First-principles data

[DFT (PBEsol)] one adsorbed Rh atom at a B-type step (triangular microfacet) of Rh(111) with an alternating Rh–Ag step edge (remark: the adatom is metastable, as it's lower once it enters or rearranges the surface; the added element's arrangement is assumed): shortest distance to an Rh atom at the bottom of the step = 2.46 Å, atoms-in-molecules (Bader) charge at the step foot = -0.02 e, Hirshfeld local magnetic moment magnitude at the bottom of the step = 0.00 μB